Simulation summary

When AlCaSr2 in P4mm, no. 99 is calculated with HSE06 hybrid DFT, the minimum optical phonon frequency ω_min at the Γ point (imaginary modes negative) is 59.00 cm^-1.

In experiments on unstrained BN (hexagonal (α-BN), P63/mmc), the band gap is 6.0 eV (approximate). When h-boron nitride in P63/mmc, no. 194 (sheared by +1.2% between the [11-20] and [0001] axes) is calculated with GFN1-xTB (tight binding), the calculated band gap is 4.0 eV.

We ran DFT (PBEsol) on Cu2TaMg in P4/mmm, no. 123 and found that its minimum optical phonon frequency ω_min at the Γ point (imaginary modes negative) is 138.6 cm^-1.

When CsKSe in C2/m (on the lattice of CsTlSe) is calculated with DFT (PBEsol) (remark: without LO-TO splitting), the highest-frequency Γ mode without LO–TO splitting is 168 cm^-1.

We ran DFT (PBEsol) on Li3LaAs2 in P-3m1 and found that its calculated band gap is 0.4 eV.

We ran PBEsol+DMFT on ZnFe6Si in P4/mmm, no. 123 and found that its maximum long-time d-shell magnetic moment in the paramagnetic phase is 2.317 Bohr magnetons and its maximum equal-time d-shell moment is 2.599 Bohr magnetons.

We ran DFT (PBEsol) on ordered ZnS0.8Te0.2 in I-4m2, no. 119 and found that its hole effective mass (harmonic mean over directions) is 0.452 mₑ, its modulus of rigidity (Hill average) is 31.44 GPa, its VRH-averaged elastic modulus E is 82.26 GPa, its elastic constant C11 is 124.8 GPa and its elastic constant C12 is 33.63 GPa.

When Sn2NiBa in R-3m, no. 166 is calculated with PBEsol+DMFT, the calculated band gap is 0.0 eV.

We ran PET-OMAD-S (machine-learned potential) on GaHf2C in R3m, no. 160 and found that its atomic volume is 16 Å³/atom.

When Co4Ti3ZrSi4 in I4mm, no. 107 is calculated with SevenNet-0 (machine-learned potential) (remark: doubtful: it relaxed to a cell whose proportions differ from the given one's by over 8%), the isotropic aggregate VS is 2.444 km s⁻¹ and the elastic Debye temperature θD is 342.9 K.

We ran DFT (PBEsol) on Cu2ScMg in P63/mmc, no. 194 and found that its ρ(300 K) is 20 uOhm cm.

When copper(III) fluoride in R-3c, no. 167 is calculated with WC, the atomic volume is 11 Å³/atom.

When NbSc2NaO6 in R3, no. 146 is calculated with HSE06 hybrid DFT, the elastic Debye temperature θD is 581.5 K.

We ran DFT (PBEsol) on Sc2Ag2S3Se in C2, no. 5 ((001) in-plane biaxial strain of -1%) and found that its minimum optical phonon frequency ω_min at the Γ point (imaginary modes negative) is 12.83 cm^-1, its one-third of the trace of the high-frequency dielectric tensor is 7.177 and its directionally averaged long-wavelength refractive index is 2.679.

When delafossite YCuO2 in R-3m (-2% uniaxial strain along [11-20]) is calculated with PET-MAD-S 1.6+D3(BJ) (machine-learned potential), the total energy per atom referenced to zero strain is 2.935 meV per atom and the uniaxial stress σ (positive in tension) is -3.108 GPa.

We ran optB88-vdW on Ti3Ta5C4 in Cm, no. 8 and found that its density of electronic states g(E) within roughly 0.4 eV on either side of the Fermi level is 0.659 states/eV per atom.